DFT results

Crystal & Space group & Case & Method & Result \\
\hline
HfTaC2 & P4/mmm & (110) surface, 9.0 Å film & DFT (PBEsol) & E$_{surf}$ 1.77 J m⁻² \\
ScAlN2 & I41/amd & (001) surface, 8.3 Å film & DFT (PBEsol) & mean distance to the closest neighbouring atom 2.046 Å; separation of the film's two opposite outermost atomic planes 6.462 Å; min. internuclear distance 1.911 Å \\